Computed values

c-BN, Zn on B's site, charge 0, spin 1/2, about C3v symmetry | DD-PBE0 on HSE06 geometries | spin population summed over all B atoms: -0.01 electrons | spin population summed over all N atoms: 0.91 electrons | spin population summed over all Zn atoms: 0.09 electrons